DFT results

Crystal  Case  Theory  net IAO charge on the outer-sphere waters [e]
aqueous [Sc(C₂O₄)(H₂O)₅]⁺ ion  capped trigonal prismatic, singlet, ligand bound by 2 carboxyl O; ligand, in any protonation state: oxalate  ωB97M-V/SMD//B3LYP-D4 with 12 explicit outer waters  0.50